- non-crystalline In–Ga–Zn oxide with [In]:[Ga]:[Zn] = 1:3:6, Zn atom (bonded to 4 O; 3.75 Å from the defect) at an O vacancy (charge 0; the missing O was bonded to 1 In and 2 Zn; nearest metals Zn at 1.6 Å, Zn at 1.7 Å, In at 1.9 Å, Zn at 3.0 Å and Zn at 3.0 Å): HSE06 on r²SCAN geometries (remark: such values missed their lab check; a learned potential made the glass; the sign means little, as η is near 1) zinc-67 quadrupolar coupling C_Q -14.4 MHz
- amorphous phase of InGaZnO4 (270 K/ps quench), Zn atom (bonded to 4 O; 3.61 Å from the defect) at interstitial H (charge -1; as H on metal; nearest metals Ga at 1.6 Å, Ga at 2.0 Å, In at 2.6 Å, Zn at 3.5 Å and Zn at 3.5 Å): r2SCAN (remark: such values missed their lab check; a learned potential made the glass; usually not the lowest form at this charge) zinc-67 quadrupolar coupling C_Q 14.1 MHz, η (EFG) 0.86
- amorphous InZnO_x (In/Zn = 1/3), Zn atom (bonded to 4 O; 2.84 Å from the defect) at an O vacancy (charge +2; the missing O was bonded to 1 In and 4 Zn; nearest metals Zn at 2.0 Å, Zn at 2.0 Å, In at 2.3 Å, Zn at 2.8 Å and Zn at 2.9 Å): LAK on r²SCAN geometries (remark: such values missed their lab check; a learned potential made the glass) zinc-67 quadrupolar coupling C_Q 24.1 MHz
- non-crystalline In–Ga–Zn oxide with [In]:[Ga]:[Zn] = 1:1:4, Zn atom (bonded to 4 O and 1 H; to 5 O without the defect; 2.21 Å from the defect) at an O vacancy holding two H (charge 0; as two H on metals; the missing O was bonded to 2 Ga and 1 Zn; nearest metals Zn at 1.9 Å, Ga at 1.9 Å, Ga at 2.1 Å, Ga at 3.0 Å and Ga at 3.1 Å): LAK on r²SCAN geometries (remark: such values missed their lab check; a learned potential made the glass; includes a lasting rearrangement of the glass) zinc-67 quadrupolar coupling C_Q 20.1 MHz
- amorphous In-Ga-Zn oxide (In:Ga:Zn = 3:2:1), Zn atom (bonded to 4 O; 3.99 Å from the defect) at an O vacancy holding two H (charge 0; as two H on metals; the missing O was bonded to 2 In and 1 Zn; nearest metals In at 2.0 Å, Zn at 2.3 Å, In at 2.4 Å, Ga at 2.8 Å and Ga at 3.4 Å): LAK on r²SCAN geometries (remark: such values missed their lab check; a learned potential made the glass) zinc-67 quadrupolar coupling C_Q 26.0 MHz
- non-crystalline In–Ga–Zn oxide with [In]:[Ga]:[Zn] = 4:1:1, Zn atom (bonded to 5 O at 1.97 to 2.28 Å), quenched sample no. 4, free of defects: r²SCAN with semicore states (remark: such values missed their lab check; a learned potential made the glass) zinc-67 quadrupolar coupling C_Q -18.1 MHz
- non-crystalline In–Ga–Zn oxide with [In]:[Ga]:[Zn] = 5:1:6, Zn atom (bonded to 5 O; 2.81 Å from the defect) at an O vacancy holding one H (charge -1; as H on metal; the missing O was bonded to 1 In and 3 Zn; nearest metals Zn at 1.6 Å, Zn at 1.8 Å, In at 2.0 Å, Zn at 2.2 Å and Zn at 3.1 Å): r2SCAN (remark: such values missed their lab check; a learned potential made the glass; it may ionize in a larger cell; metals trap two of the electrons, and in HSE06 such forms are almost never as stable as charge +1) zinc-67 quadrupolar coupling C_Q 28.2 MHz, η (EFG) 0.33
- amorphous InZnO_x (In/Zn = 2/1), Zn atom (bonded to 4 O; 3.74 Å from the defect) at an O vacancy (charge +2; the missing O was bonded to 3 In; nearest metals In at 2.1 Å, In at 2.6 Å, In at 3.4 Å, In at 3.5 Å and In at 3.5 Å): HSE06 on r²SCAN geometries (remark: such values missed their lab check; a learned potential made the glass) zinc-67 quadrupolar coupling C_Q -19.4 MHz